DFT results

Formula; Case; Functional; Remark; Energy of the molecule beside the bond before it reacts (relative to the free gas and the empty glass) [eV]
silicon-rich hydrogenated amorphous silicon nitride (SiN:H) with 13% H (modelled as Si52N56H16); reaction Si-Si + NH3 → Si-NH2 + H-Si of one molecule with one Si-Si bond, at one 2.43 Å bond picked for a low transition state, with the attacked Si bonded to 3 N and 1 Si, and the leaving Si to 1 H, 2 N and 1 Si at angles of 106°, 110° and 117° to the bond; rev-vdW-DF2 on r2SCAN+rVV10 geometries; "not checked against measurements; the glass is a bond-switching model"; -0.35
amorphous Si4O5N2; reaction Si-N + HBr → Si-Br + H-N of one molecule with one Si-N bond, at one 1.75 Å bond picked for a low transition state, with the attacked Si bonded to 2 O and 2 N, and the leaving N to 3 Si at angles of 115° and 129° to the bond; r2SCAN+rVV10; "not checked against measurements; a learned potential made the glass"; -0.43
Al₃O₃N in non-crystalline form; reaction Al-O + H2 → Al-H + H-O of one molecule with one Al-O bond, for one typical Al–O bond of length 1.76 Å, Al bound to 2 O and 2 N, departing O bound to 3 Al, Al–O–Al angles of 93° and 137° to this bond; rev-vdW-DF2 on r2SCAN+rVV10 geometries; "not checked against measurements; a learned potential made the glass; the search is unsure in glasses with a metal"; 0.65
Zn₂SiO₄ in non-crystalline form; reaction Si-O + NH3 → Si-NH2 + H-O of one molecule with one Si-O bond, breaking one 1.65 Å bond picked to give a low-energy product, where the target Si has 4 bonds to O and the outgoing O has 1 to Si and 2 to Zn, the breaking one meeting the others at 119° and 123°; r2SCAN+rVV10; "not checked against measurements; a learned potential made the glass; other bonds change too; the search is unsure in glasses with a metal"; 1.27